crystal, symmetry, system, method, computed energy gap [eV]
orthorhombic ordered Mo0.5W0.5Si2, No. 59, 2:2 superlattice, GGA-PBE, 0.00
trigonal RuRhCo2, No. 156, -, GGA-PBEsol, 0.00
monoclinic MgCdHg2Te4, No. 6, 1:1 superlattice, GGA-PBE, 0.30
carbon, -, sheet, LDA (VWN), 0.00